We ran r2SCAN+rVV10 on the band of the C-H stretch of CH3 bonded to C (mixed with the antisymmetric C-H stretch of CH2 bonded to C and Zn; one mode per cell) at the reacting site after the step Hf-O-H* + ZnEt2 → Hf-O-ZnEt* + C2H6 (earlier: HfCl4 binds at O-H and loses Cl as HCl, then H2O replaces the grafted group's Cl with OH, releasing HCl (three times)) on low-cristobalite SiO₂(101) (single-silanol coverage: 4.9 nm⁻²) (1.6 nm² cell) (remark: not checked against measurements; the product may have lower forms) and found that its infrared intensity (per cell, field normal to the surface) is 0.4 km/mol.